When interstitial H near the interface of pseudomorphic Si$_{0.5}$Ge$_{0.5}$ on Si(001) (1.4 Å into Si from interface 1, 2 Si bonds at q = +1, 1 Si bonds at q = -1) is calculated with TASK (remark: one site in one model; the same calculation in HSE06 missed its lab check), the transition level above valence band of Si0.5Ge0.5 (+1/-1) is 0.10 eV.

When an O vacancy near the interface of SiO2 on Si0.5Ge0.5(001) strained to Si (2.7 Å into the amorphous SiO2 from interface 1, at a site bonded to 2 Si) is calculated with r²SCAN (remark: one site in one model; one charge is only metastable; not converged with the cell's size; the same calculation in HSE06 missed its lab check), the transition level above valence band of Si0.5Ge0.5 (+2/+1) is -1.09 eV and the transition level above valence band of Si0.5Ge0.5 (+2/0) is -2.13 eV.